Simulation summary

1. amorphous indium zinc oxide with an atomic In:Zn ratio of 1:2, Zn atom (neighbours O at 1.98, 2.02, 2.03 and 2.26 Å; H at 1.71 Å; nearest metal Zn at 3.05 Å; 1.71 Å from the defect) at an O vacancy holding two H (charge +1; as two H on metals; the missing O was bonded to 1 In and 3 Zn; nearest metals Zn at 1.7 Å, In at 1.9 Å, Zn at 2.2 Å, Zn at 2.7 Å and In at 3.2 Å): DFT-r2SCAN (remark: a learned potential made the glass; this form is never the stable one in HSE06) l = 0 component of the spin population in the atom's PAW augmentation sphere -0.002 electrons, atomic p spin population (PAW sphere) 0.004 electrons, d spin density integrated over the atom's PAW sphere 0.040 electrons